When the (110) surface plane of Ni3Y2 (Cmce) (6.6 Å thin film) is calculated with DFT (r2SCAN), the average nearest-neighbor distance ⟨dNN⟩ is 2.469 Å, the slab thickness d between the centres of the outermost atoms is 5.886 Å and the shortest interatomic distance is 2.301 Å. When the (10-10) surface plane of InZnCa (P-62m) (12.6 Å thin film) is calculated with DFT (r2SCAN), the average nearest-neighbor distance ⟨dNN⟩ is 2.949 Å, the slab thickness d between the centres of the outermost atoms is 11.50 Å and the shortest interatomic distance is 2.796 Å. We ran DFT (r2SCAN) on the (110) surface of Ca3Al2Ge4 (C2/m) (7.7 Å film) and found that its average nearest-neighbor distance ⟨dNN⟩ is 2.672 Å, its slab thickness d between the centres of the outermost atoms is 6.599 Å and its shortest interatomic distance is 2.463 Å. When the (0001) surface plane of Ga2Pt2Rh (P-3m1) (10.4 Å thin film) is calculated with DFT (r2SCAN), the average nearest-neighbor distance ⟨dNN⟩ is 2.485 Å, the slab thickness d between the centres of the outermost atoms is 8.293 Å and the shortest interatomic distance is 2.421 Å. When the (11-20) surface of Ni2CuAl2 (R3m) (6.7 Å film) is calculated with DFT (r2SCAN), the average nearest-neighbor distance ⟨dNN⟩ is 2.404 Å, the slab thickness d between the centres of the outermost atoms is 5.635 Å and the shortest interatomic distance is 2.326 Å. When the (100) surface plane of NbTa2 (I4/mmm) (6.6 Å thin film) is calculated with DFT (r2SCAN), the average nearest-neighbor distance ⟨dNN⟩ is 2.771 Å, the slab thickness d between the centres of the outermost atoms is 4.895 Å and the shortest interatomic distance is 2.737 Å. When a slab cut parallel to the (10-10) plane of Zn2Cd3MgS6 (~12 Å thick ({11-20} of the parent hexagonal lattice), outermost S replaced by Te) is calculated with DFT (PBEsol), the average nearest-neighbor distance ⟨dNN⟩ is 2.387 Å, the vertical distance between the top and bottom atoms is 11.38 Å and the distance from a substituent to the closest unsubstituted atom of the slab is 2.555 Å. When the (100) surface of CaCuPtGe2 (I-4m2) (6.3 Å film) is calculated with DFT (r2SCAN), the average nearest-neighbor distance ⟨dNN⟩ is 2.544 Å, the slab thickness d between the centres of the outermost atoms is 4.778 Å and the shortest interatomic distance is 2.379 Å. We ran DFT (r2SCAN) on the (100) surface plane of Al5P2Sb3 (I-4m2) (6.2 Å thin film) and found that its average nearest-neighbor distance ⟨dNN⟩ is 2.484 Å, its slab thickness d between the centres of the outermost atoms is 4.864 Å and its shortest interatomic distance is 2.358 Å. We ran DFT (r2SCAN) on the (010) surface of ZnP2 (Pna21) (10.2 Å film) and found that its average nearest-neighbor distance ⟨dNN⟩ is 2.227 Å, its slab thickness d between the centres of the outermost atoms is 8.997 Å and its shortest interatomic distance is 2.084 Å. We ran hybrid DFT (HSE06) on the (100) surface plane of Zn2SrP2 (I4/mmm) (11.7 Å thin film) and found that its average nearest-neighbor distance ⟨dNN⟩ is 2.518 Å, its slab thickness d between the centres of the outermost atoms is 10.32 Å and its shortest interatomic distance is 2.304 Å. When the (100) surface plane of Pd7Ti (I4/mmm) (5.8 Å thin film) is calculated with DFT (r2SCAN), the average nearest-neighbor distance ⟨dNN⟩ is 2.673 Å, the slab thickness d between the centres of the outermost atoms is 4.002 Å and the shortest interatomic distance is 2.592 Å. When the (100) surface plane of SnNi2U2 (P4/mbm) (13.3 Å thin film) is calculated with DFT (PBEsol), the average nearest-neighbor distance ⟨dNN⟩ is 2.570 Å, the slab thickness d between the centres of the outermost atoms is 11.35 Å and the shortest interatomic distance is 2.498 Å. We ran DFT (PBEsol) on the (001) surface plane of GaAgOS (P2_1/c) (14.6 Å thin film) and found that its average nearest-neighbor distance ⟨dNN⟩ is 2.063 Å, its slab thickness d between the centres of the outermost atoms is 14.00 Å and its shortest interatomic distance is 1.742 Å. We ran DFT (PBEsol) on the (101) surface plane of GaZn4Pt5 (P4/mmm) (5.6 Å thin film) and found that its average nearest-neighbor distance ⟨dNN⟩ is 2.514 Å, its slab thickness d between the centres of the outermost atoms is 5.000 Å and its shortest interatomic distance is 2.463 Å. When the (010) surface plane of Pt2Y7Se2 (Imm2) (15.1 Å thin film) is calculated with DFT (r2SCAN), the average nearest-neighbor distance ⟨dNN⟩ is 2.847 Å, the slab thickness d between the centres of the outermost atoms is 13.99 Å and the shortest interatomic distance is 2.692 Å.